When BiCl₃-adsorbed α-cristobalite SiO₂ (101) surface, 4.9 single silanol groups/nm² (coverage 0.61 per nm², intact) is calculated with r2SCAN+rVV10 (remark: this method missed its lab check), the adsorption energy (negative if bound) is -0.99 eV. When Ba-doped, O-deficient tetragonal Hf₀.₅Zr₀.₅O₂ (P42/nmc) with Ba on 3.12% of cation sites and compensating vacancies on 1.56% of O sites (clamped to the polar phase's (111) plane at +3% biaxial strain, in its own lowest orientation, one quasi-random Zr16Hf15BaO63 cell) is calculated with r2SCAN+rVV10 (remark: the tetragonal cell is distorted, and is tetragonal only on average), the effective coordination number of O is 3.3 and the mean bond length of O is 2.147 Å. When the reaction Si-H* + GaMe3 → Si-GaMe2* + CH4 (ligand exchange on a hydrogen-ended surface) on Si(100)-(2×1):H, one H per surface dimer atom (1.18 nm² cell) is calculated with transition-state theory on r2SCAN+rVV10 (remark: not checked against measurements), the log10 of the rate of crossing the barrier in s⁻¹ (from the gas at 1 Torr, per free site, 100 °C) is -8.5, the log10 of the rate of crossing the barrier in s⁻¹ (from the gas at 1 Torr, per free site, 200 °C) is -6.6, the log10 of the rate of crossing the barrier in s⁻¹ (from the gas at 1 Torr, per free site, 300 °C) is -5.4, the log10 of the rate of crossing the barrier in s⁻¹ (from the gas at 1 Torr, per free site, 400 °C) is -4.5, the log10 of the rate constant of crossing the barrier in s⁻¹ (from the adsorbed state, 100 °C) is -1.5 and the log10 of the rate constant of crossing the barrier in s⁻¹ (from the adsorbed state, 200 °C) is 1.5. When S on Ge's site in diamond-cubic Ge in Fd-3m (at the measured lattice, charge 0, atom: Ge with 3 Ge at 2.47 Å, 2.1 Å from the defect) is calculated with r²SCAN, the Bader charge of Ge (ground state) is 0.01 e and the change in the Bader charge of Ge (from the perfect crystal) is 0.01 e. When interstitial H near the interface of nitrided SiO2 on the polar faces of 4H-SiC (3.5 Å into the amorphous SiO2 from interface 1, the Si face, (0001), of 4H-SiC against nitrided SiO2, bonded to 1 C at charge +1, bonded to 1 Si at charge -1) is calculated with r²SCAN (remark: one site in one model; a metastable level in HSE06; its depth differs with its charge; the same calculation in HSE06 missed its lab check), the transition level above valence band of 4H-SiC (0/-1) is 0.81 eV. We ran rev-vdW-DF2 on the reaction (Cp)* → cyclo[CCHCHCHCH]* + H* on Ni/Si-terminated NiSi(111) precovered with 13.0 Si per nm² (1.16 nm² cell) (remark: not checked against measurements) and found that its reaction energy (each species adsorbed separately) is -0.13 eV. When a Ga atom (bonded to 4 O; 3.55 Å from the defect) at an O vacancy (charge 0; the missing O was bonded to 3 In and 1 Zn; nearest metals In at 1.7 Å, Zn at 1.7 Å, In at 2.3 Å, In at 2.6 Å and Ga at 3.6 Å) in am-InGaZnO₄ is calculated with HSE06 on r2SCAN geometries (remark: such values missed their lab check; a learned potential made the glass; the sign means little, as η is near 1), the quadrupole coupling C_Q of ⁷¹Ga is 13.8 MHz. We ran r²SCAN on H at an interstitial site in amorphous Ga-Zn oxide (Ga:Zn = 5:1 at. ratio) (174-atom sample no. 6) (remark: a learned potential made the glass; not checked against measurements; the RPA puts such levels lower in energy) and found that its transition level below conduction band (+1/-1, between each charge's most stable site, counting only the hydride at -1) is -0.63 eV and its transition level below conduction band (+1/-1, between each charge's most stable site) is -0.53 eV. When the elementary step SiC* → C* + Si* on RhAl(110) (Al/Rh-terminated) is calculated with harmonic transition-state theory on optB88-vdW//rev-vdW-DF2 (remark: the same calculation in rev-vdW-DF2 missed its lab check on barriers; the saddle has no imaginary mode on a rigid slab), the log10 of the forward rate constant in s⁻¹ (200 °C) is 4.6, the log10 of the forward rate constant in s⁻¹ (300 °C) is 6.0, the log10 of the forward rate constant in s⁻¹ (400 °C) is 7.1 and the log10 of the backward rate constant in s⁻¹ (300 °C, per site at unit coverages) is 9.2. We ran rev-vdW-DF2 on SiN adsorbed on Si-terminated tetragonal WSi2(112) (remark: the surface itself rearranges) and found that its net Bader charge on the adsorbate is -1.42 e, its work function change on adsorption (one adsorbate per 1.24 nm²) is 0.04 eV and its highest harmonic wavenumber of the adsorbate is 650 cm-1. We ran PBE0-D3(BJ)//ωB97X-D3(BJ) on the gas-phase dissociation SiMe2(nBu) → SiMe2 + nBu (remark: not checked against measurements) and found that its bond dissociation energy at 0 K is 2.66 eV. When HfCl4 adsorbed on a full inhibitor layer of trimethoxy(phenyl)silane (bound by SiPh(OMe)3 → SiC9H13O3* + ½ H2; 1.3 per nm²) on bare tungsten(110) (1.48 nm² cell, gas at 10 Pa) is calculated with transition-state theory on r2SCAN+rVV10 (remark: not checked against measurements; the inhibitors move aside, over an unknown barrier; with estimated vibrations), the log10 of the equilibrium fractional coverage by the intact molecule, ignoring reactions (250 °C) is 0.0. When antipolar orthorhombic (Pbca) HfO2 with Zr on 75% of the cation sites, with the dopants filling adjacent cation planes in turn, normal to the polar phase's a axis (stress-free, Zr24Hf8O64 cell) is calculated with HSE06 on r2SCAN+rVV10 geometries (remark: not checked against measurements), the energy relative to the polar Pca21 phase is -9.0 meV per formula unit. When NH3 adsorbed on zinc-blende ZnS(110), with one H2S for each top Zn, a third of them split into SH and H (coverage 0.82 per nm², reacted: NH4 (with H from the surface, unbound)) is calculated with r2SCAN+rVV10 (remark: not checked against measurements; the surface is metastable, as it has a lower form; other products may be lower), the reactive adsorption energy from the gas (negative if exothermic) is -0.97 eV. We ran r²SCAN on a W interstitial defect (Wᵢ) in wurtzite gallium mononitride (net spin 0 μB at charge +4 and 1 μB at charge +3, in a metastable form at charge +4) (remark: from an extrapolated curve; such barriers missed their lab check, and real ones can be far lower) and found that its classical capture barrier from the configuration-coordinate curves (electron capture at charge +4) is 1.04 eV. When the gas-phase ligand exchange MoCp(CO)2(NO) + AlH3 → MoH(CO)2(NO) + AlH2Cp is calculated with ωB97M-V//ωB97X-D3(BJ) (remark: not checked against measurements), the reaction enthalpy at 298 K is 225.3 kJ/mol, the Gibbs energy of reaction at 100 °C and 1 bar is 207.0 kJ/mol, the Gibbs energy of reaction at 200 °C and 1 bar is 201.4 kJ/mol, the Gibbs energy of reaction at 300 °C and 1 bar is 195.7 kJ/mol and the Gibbs energy of reaction at 400 °C and 1 bar is 189.9 kJ/mol. We ran ωB97X-D3(BJ) on gaseous InMe2(OAc) (name: (acetato)dimethylindium) and found that its zero-point energy is 3.345 eV. When a B atom occupying an Al lattice site (B(Al)) in magnesium aluminium oxide spinel in Fd3̄m, cubic is calculated with HSE06, the emission width at 300 K (electron capture at charge +1) is 0.80 eV. When an isolated Ne⁰–V⁰ atom pair (lowest electronic state found, relative to the separate atoms) is calculated with scalar-relativistic r2SCAN (remark: not checked against measurements), the interaction energy (0.125 Å apart) is 11302.6 eV, the interaction energy (0.15 Å apart) is 8219.0 eV, the interaction energy (0.2 Å apart) is 4707.0 eV, the interaction energy (0.25 Å apart) is 2931.7 eV, the interaction energy (0.3 Å apart) is 1963.1 eV and the interaction energy (0.35 Å apart) is 1389.4 eV. We ran r2SCAN on r2SCAN+rVV10 geometries on a surface Mo atom (bonded to 10 Mo, and to 2 C and Ru of the adsorbate; 0.1 Å above the adsorbate-free surface's top heavy atom; one of 2 alike) beside intact adsorbed RuCp2 on bare Mo(110) (coverage 0.89 per nm²) (remark: partly dissociated, with a bond stretched by over 18%) and found that its Bader charge of Mo (ground state) is 0.33 e and its Bader charge of Mo (with the core hole, counting its charge) is -0.13 e. We ran r²SCAN on the Σ3 (111)[1-10] symmetric tilt grain boundary (coherent twin) in fcc Ag and found that its shortest Ag-Ag distance is 2.90 Å. We ran optB88-vdW//rev-vdW-DF2 on AlI₃ on Al/Ni-terminated NiAl(110) with 12.8 preadsorbed Al atoms/nm² (0.94 nm² cell) (remark: the same calculation in rev-vdW-DF2 missed its lab check on clean surfaces) and found that its adsorption energy (negative if bound) is -1.97 eV. We ran ωB97X-D3(BJ) on the silyl-transfer reaction SiH₂Cl₂ + SiH₄ → SiH₃SiH₂Cl + HCl in the gas phase and found that its activation entropy at 298 K and 1 bar (from separated reactants, singlet path) is -133.1 J/(mol K) and its zero-point contribution to the activation enthalpy (from separated reactants, singlet path) is -0.6 kJ/mol. When perovskite CaTiO₃ with 1 Ti replaced by Sc and 1 O by F in a supercell of 8 formula units (lowest arrangement found, stress-free, space group P1, pseudocubic axes a ≤ b ≤ c, single domain at 0 K and fixed strain) is calculated with GGA-PBEsol (remark: the same calculation in r2SCAN+rVV10 missed its lab check; functionals disagree on how polar it is; the cell is polar, so this may be a frozen ferroelectric's response; r2SCAN+rVV10 overestimates undoped CaTiO3's permittivity), the lowest principal static permittivity is 98.3, the middle principal static permittivity is 142 and the highest principal static permittivity is 225. We ran r2SCAN+rVV10 on m-phase (P21/c) HfO₂ containing 6.25 at.% Y on a cation basis and compensating V_O on 1.56% of the O sites, with Y successively filling adjacent cation planes parallel to (001) of the polar phase (stress-free, Hf30Y2O63 cell) and found that its effective coordination number of Y is 5.9, its mean bond length of Y is 2.208 Å, its effective coordination number of Hf is 6.7, its mean bond length of Hf is 2.127 Å, its effective coordination number of O is 3.4 and its mean bond length of O is 2.132 Å. When an O atom (neighbours Ga at 1.87 Å (which has 4 O), Zn at 1.93 Å (4 O), Zn at 1.95 Å (4 O), In at 2.41 Å (5 O); 2.82 Å from the defect) at an O vacancy (charge +1; the missing O was bonded to 2 In, 1 Ga and 1 Zn; nearest metals In at 1.9 Å, Zn at 2.2 Å, In at 2.4 Å, Ga at 2.6 Å and Ga at 3.7 Å) in a-In–Ga–Zn–O with cation ratio In:Ga:Zn = 2:3:1 is calculated with LAK on r2SCAN geometries (remark: a learned potential made the glass; it may ionize in a larger cell; this form is never the stable one in HSE06), the net s spin on the atom (in its PAW sphere) is 0.012 electrons and the net p spin on the atom (in its PAW sphere) is 0.055 electrons. We ran r2SCAN+rVV10 on a free-standing (001) film of 6 cation layers cut from polar orthorhombic (Pca21) Hf0.5Zr0.5O2 (polar axis c, Hf and Zr in alternate planes, with 1 HF taken up on each face per 26 Å² cell, faces named by its polarization as cut) (remark: not checked against measurements; the film left that phase as it relaxed, and what it became depends on the search) and found that its mean cation Bader charge in cation layer 1 (counted from the polarization's positive face) is 2.64 e, its mean cation Bader charge in cation layer 2 (counted from the polarization's positive face) is 2.66 e, its mean cation Bader charge in cation layer 3 (counted from the polarization's positive face) is 2.66 e, its mean cation Bader charge in cation layer 4 (counted from the polarization's positive face) is 2.66 e, its mean cation Bader charge in cation layer 5 (counted from the polarization's positive face) is 2.66 e and its mean cation Bader charge in cation layer 6 (counted from the polarization's positive face) is 2.64 e. We ran r2SCAN+rVV10 on Hf₀.₅Zr₀.₅O₂ + 3.12 at.% Ca (cation basis), orthorhombic Pbca, antipolar, with 1.56% of O sites empty to balance the dopant charge (clamped to the polar phase's (111) plane at -2% biaxial strain, in its own lowest orientation, one quasi-random Zr16Hf15CaO63 cell) and found that its effective coordination number of Ca is 5.9, its mean bond length of Ca is 2.283 Å, its effective coordination number of Hf is 6.7, its mean bond length of Hf is 2.115 Å, its effective coordination number of Zr is 6.7 and its mean bond length of Zr is 2.135 Å. When gaseous (CF3)2CO (name: hexafluoroacetone) is calculated with ωB97M-V//ωB97X-D3(BJ), the vertical ionization energy is 11.88 eV, the adiabatic ionization energy is 11.22 eV and the adiabatic electron affinity is 1.42 eV. When H⁺ release from [Mn(HO₂)(H₂O)₅]²⁺ yielding [Mn(O₂)(H₂O)₄]⁺ + H₂O in water (ligand, in any protonation state: peroxide) is calculated with ωB97M-V/SMD//B3LYP-D4 with no outer waters and a literature proton hydration energy (remark: this method missed its lab check; the method's mean absolute error on like measurements is 4.1 log units; spin-contaminated), the pKa at 25 °C is -6.7 and the standard Gibbs energy of reaction at 25 °C is -38.2 kJ/mol. We ran r2SCAN-D4/SMD//B3LYP-D4 on the aqueous cleavage of the In-O bond of In(OH)2(H2O)-OIn(OH)2(H2O) (a cluster model of In2O3) by HF2⁻ with NH4⁺ (3 further explicit waters, etchant at 1 mol/L, its parts already together, an alternative to the lowest path found, a path on which the metal first binds the new group) (remark: this method missed its lab check; the metal has fewer neighbors than in many solids, so may react far more easily than its film; the metal may hold too few waters; ωB97M-V's barriers on metals are below measured ones; forms with a further bridge, which can be much lower, were left out) and found that its Gibbs energy barrier at 25 °C (largest rise from the reactants or any minimum reached first) is 55.3 kJ/mol. We ran rev-vdW-DF2 on the band of the rock of NH2 bonded to Si (7 modes per cell) at the reacting site before the step N-H* + MoF6 → N-MoF5* + HF on β-Si₃N₄(0001) with 6.0 NH₂/nm² and 6.0 NH/nm² (1.5 nm² cell) (remark: not checked against measurements) and found that its infrared intensity (per cell, field normal to the surface) is 6.2 km/mol.